When ordered Zr₀.₅Ti₀.₅N (space group C2/m) is calculated with PET-MAD-S 1.6 (machine-learned potential), the volume is 10.9 Å³/atom.

When a neutral Ba interstitial in Ba2IrO4 (space group I4/mmm) (35-atom cell, from the pure elements) is calculated with MACE-MPA-0 (machine-learned potential), the defect formation energy is 2.02 eV.

We ran PET-OMAD-S (machine-learned potential) on the point defect Al(Si) in ordered Ge₀.₇₅Si₀.₂₅ (space group P6̄m2) (1 in 8) and found that its substitution energy is 0.23 eV.

We ran MACE-MPA-0 (machine-learned potential) on the point defect Al(Ga) in α-GaN (1 in 24) and found that its substitution energy is -1.86 eV.